Simulation summary

With rVV10, we obtain for Te5Ti [Cmcm, #63] a volume of 33 Å³ per atom.
Calculations on the V_P⁰ defect in ordered ScP0.5As0.5 [P63/mmc, #194] (32-atom host supercell, chemical potentials taken from the elemental phases) with PBEsol yield a formation energy of 3.5 eV.
Calculations on the Cu_Zn defect in AgMg5Zn2 [Fmmm, #69] (substituted fraction x = 1/8) with AM05 (remark: doubtful: it includes the strain energy of another functional's geometry) yield a substitution energy of 0.0 eV.
With PBEsol, we obtain for a (11-20) film of YCuP (about 8 Å thick (on the ordered crystal's own axes), with Ag for the outermost Cu) a density of states within about 0.2 eV of the Fermi level of 0.589 states/eV per atom.